Calculated properties

Q: What does DFT (PBEsol) give for YP5 (P21/m) (-0.8% uniaxial strain along [010])?
A: The strain-induced change in total energy is 0.590 meV atom⁻¹ and the σ (uniaxial, tension positive) is -1.206 GPa.

Task: estimate the DFT-LDA result for orthorhombic Si7C (#25) (under uniaxial strain of +1.2% in the [010] direction).
Answer: strain-induced change in total energy 1.363 meV atom⁻¹ and σ (uniaxial, tension positive) 2.052 GPa

Task: estimate the PET-MAD-S 1.6+D3(BJ) (machine-learned potential) result for tetragonal beryllium cadmium selenide BeCdSe2 (#115) (+0.5% (001) biaxial strain).
Answer: strain-induced change in total energy 0.266 meV atom⁻¹ and average in-plane stress (σxx + σyy)/2 (tensile > 0) 0.384 GPa

Q: What does r2SCAN meta-GGA give for R-niobium pentoxide (#12) (under uniaxial strain of +1% in the [010] direction)?
A: The strain-induced change in total energy is 0.937 meV atom⁻¹ and the σ (uniaxial, tension positive) is 2.204 GPa.